Calculated properties

Task: estimate the HSE06 hybrid DFT result for TlTmSe2 in R-3m.
Answer: intrinsic a-axis conductivity normalised by the relaxation time τ at 900 K 0.00034 ×10¹⁸ per Ω m s and c-axis electrical conductivity per relaxation time σ/τ of the undoped material at 900 K 0.00082 ×10¹⁸ per Ω m s